Simulation summary

Crystal, Symmetry, Case, Method, Remark, M_tot per cell [μ_B], Maximum local spin moment [μ_B]
ClCuFH, R3m, "Cu-site Pb (Pb_Cu), under -1% of biaxial strain in the (0001) plane (on the ordered crystal's own axes), 1 in 8", PBEsol+D3, "doubtful: the moment doesn't fit the electron count, so bands are partly filled on this k-mesh", 0.778, 0.145